At the r2SCAN meta-GGA level, monoclinic Ni3RhSi4 (space group Pm, monoclinic) shows a density of 6.52 g/cm³, an energy above competing phases of 4 meV/atom, a cohesive energy of 5.32 eV/atom and a states at Fermi level of 0.24 per eV per atom.

At the r2SCAN meta-GGA level, monoclinic Ga3BN4 (space group Cm, monoclinic) shows a density of 5.77 g/cm³, an energy above competing phases of 271 meV/atom and a cohesive energy of 4.80 eV/atom.

According to r2SCAN meta-GGA, tetragonal AgIn2AsSe2 (space group I-4m2, tetragonal) has a density of 5.59 g/cm³, an energy above competing phases of 10 meV/atom and a cohesive energy of 3.08 eV/atom.

At the r²SCAN+rVV10 level, monoclinic Li3Ba2NbN4 (space group C2/c, monoclinic) shows a density of 4.86 g/cm³, an energy above competing phases of 3 meV/atom and a cohesive energy of 4.56 eV/atom.

At the r2SCAN meta-GGA level, ZrGe2O6 (space group P-31m) shows a density of 5.87 g/cm³, an energy above competing phases of 35 meV/atom and a cohesive energy of 5.83 eV/atom.

At the r2SCAN meta-GGA level, chalcopyrite CuGaTe2 (space group I-42d) shows a density of 5.90 g/cm³, an energy above competing phases of -36 meV/atom and a cohesive energy of 3.16 eV/atom. Experiment gives CuGaTe2 (I-42d) a density of 5.87 g/cm³ (chalcopyrite) and a cohesive energy of 3.239 eV per atom (heat of atomization).

At the r2SCAN meta-GGA level, monoclinic YIrO4 (space group P21/c, monoclinic) shows a density of 7.58 g/cm³, an energy above competing phases of 135 meV/atom and a cohesive energy of 5.75 eV/atom.

At the r2SCAN meta-GGA level, monoclinic PbCu2O2 (space group C2/c, monoclinic) shows a density of 8.09 g/cm³, an energy above competing phases of 15 meV/atom and a cohesive energy of 4.05 eV/atom.

At the r2SCAN meta-GGA level, cubic UIr2 (space group Fd-3m, cubic) shows a density of 19.38 g/cm³, an energy above competing phases of -3 meV/atom, a cohesive energy of 7.25 eV/atom and a states at Fermi level of 1.34 per eV per atom. Measurements on it find a density of 19.62 g/cm³ (MgCu2 type (C15), 293 K, X-ray powder diffraction).

At the r2SCAN meta-GGA level, hexagonal AuCd5 (space group P-62m, hexagonal) shows a density of 10.35 g/cm³, an energy above competing phases of 34 meV/atom, a cohesive energy of 1.54 eV/atom and a states at Fermi level of 0.26 per eV per atom.

At the r2SCAN meta-GGA level, PrPd2In (space group P63/mmc) shows a density of 9.02 g/cm³, an energy above competing phases of -18 meV/atom and a states at Fermi level of 0.51 per eV per atom.

At the r2SCAN meta-GGA level, orthorhombic Sr2La2O5 (space group Cmcm, orthorhombic) shows a density of 5.62 g/cm³, an energy above competing phases of 57 meV/atom and a cohesive energy of 6.16 eV/atom.

At the r2SCAN meta-GGA level, Y6RuO12 (space group R-3) shows a density of 5.38 g/cm³, an energy above competing phases of 15 meV/atom and a cohesive energy of 6.70 eV/atom.

According to r2SCAN meta-GGA, tetragonal ZnGaAlS4 (space group I-4, tetragonal) has a density of 3.29 g/cm³, an energy above competing phases of 3 meV/atom and a cohesive energy of 3.86 eV/atom.

At the r²SCAN+U level, Sc2V2O7 (space group Fd-3m) shows a density of 4.43 g/cm³.

According to r²SCAN+U+rVV10, triclinic CuMgP2O7 (space group P-1, triclinic) has a density of 3.73 g/cm³ and an energy above competing phases of -15 meV/atom.

According to r2SCAN meta-GGA, tetragonal Co6AlGe (space group P4/mmm, tetragonal) has a density of 8.32 g/cm³, an energy above competing phases of 27 meV/atom, a cohesive energy of 4.61 eV/atom and a states at Fermi level of 0.39 per eV per atom.

At the r2SCAN meta-GGA level, tetragonal Sc5ZrCo4 (space group P4/mmm, tetragonal) shows a density of 5.11 g/cm³, an energy above competing phases of -6 meV/atom, a cohesive energy of 4.74 eV/atom and a states at Fermi level of 0.44 per eV per atom.

At the r2SCAN meta-GGA level, Li6Er(BO3)3 (space group P21/c) shows a density of 3.47 g/cm³ and an energy above competing phases of 2 meV/atom.

According to r2SCAN meta-GGA, tetragonal BaPdSn3 (space group I4mm, tetragonal) has a density of 7.28 g/cm³, an energy above competing phases of -55 meV/atom, a cohesive energy of 3.83 eV/atom and a states at Fermi level of 0.35 per eV per atom.

According to r2SCAN meta-GGA, α-anhydrous magnesium sulfate (spin-restricted) has a density of 3.02 g/cm³ and a cohesive energy of 4.79 eV/atom. In the lab, MgSO4 (Cmcm) shows a density of 2.93 g/cm³. In the lab, MgSO4 (phase not stated) shows a cohesive energy of 2708.1 kJ/mol (enthalpy of atomisation at 298 K).

According to r²SCAN+U, triclinic Mn7F16 (space group P-1, triclinic) has a density of 3.73 g/cm³ and an energy above competing phases of 25 meV/atom.

At the r2SCAN meta-GGA level, monoclinic Zn(N3)2 (zinc diazide) (space group C2, monoclinic) shows a density of 2.52 g/cm³, an energy above competing phases of 415 meV/atom and a cohesive energy of 3.92 eV/atom.

At the r²SCAN+rVV10 level, monoclinic SrTi(PO4)2 (space group C2/c, monoclinic) shows a density of 3.53 g/cm³, an energy above competing phases of -11 meV/atom and a cohesive energy of 6.04 eV/atom. In the lab, it shows a density of 3.492 g/cm³ (single crystal, 298 K, X-ray density, single-crystal X-ray diffraction).

At the r2SCAN meta-GGA level, orthorhombic AgZr23N12 (space group Pmm2, orthorhombic) (spin-restricted) shows a density of 6.78 g/cm³, a cohesive energy of 6.59 eV/atom and a states at Fermi level of 0.42 per eV per atom.

At the r2SCAN meta-GGA level, Y3AgN (space group Pm-3m) shows a density of 5.86 g/cm³, an energy above competing phases of 70 meV/atom, a cohesive energy of 4.86 eV/atom and a states at Fermi level of 0.63 per eV per atom.

According to r²SCAN+rVV10, tetragonal ordered TlIn0.5Ga0.5Te2 (space group I-42m, tetragonal) has a density of 7.21 g/cm³, an energy above competing phases of 3 meV/atom and a cohesive energy of 3.01 eV/atom.

At the r2SCAN meta-GGA level, monoclinic BaIn2O4 (space group P21/c, monoclinic) shows a density of 6.91 g/cm³, an energy above competing phases of 20 meV/atom and a cohesive energy of 4.75 eV/atom.

According to r2SCAN meta-GGA, monoclinic Ca2BeN2 (space group P21/c, monoclinic) has a density of 2.73 g/cm³, an energy above competing phases of 102 meV/atom and a cohesive energy of 4.55 eV/atom.

According to r²SCAN+U, trigonal BaAg2MnV2O8 (space group P-3, trigonal) has a density of 5.43 g/cm³ and an energy above competing phases of 8 meV/atom.

At the r2SCAN meta-GGA level, SiSe (space group P21/c) shows a density of 3.46 g/cm³, an energy above competing phases of 53 meV/atom and a cohesive energy of 3.94 eV/atom.

At the r2SCAN meta-GGA level, rhombohedral MgTaN2 (space group R-3m, rhombohedral) shows a density of 9.34 g/cm³, an energy above competing phases of 95 meV/atom, a cohesive energy of 6.08 eV/atom and a states at Fermi level of 0.25 per eV per atom.